Simulation summary

Within HSE06 hybrid DFT, Cu$_2$Pt in P$\bar{3}$m1 is found to have a mean density of states in a window of roughly ±0.2 eV centred on E$_F$ of 0.267 states/eV per atom.
Within DFT (PBEsol), a neutral Ge interstitial in Ge7Si3C4 in Cm (42-atom cell, from the pure elements) is found to have an energy of formation of 0.96 eV.
Within DFT (PBEsol), a neutral Te monovacancy (V$_{\mathrm{Te}}$) (site 5 of 6) in a sheet of In$_2$BiSbTe$_6$ (20-atom cell, from the pure elements) is found to have an energy of formation of 1.05 eV.
Ti$_2$Zr$_2$Hf$_3$N$_7$ in C2/m was studied in r2SCAN+SOC, where its volume equals 11.2 Å³ per atom.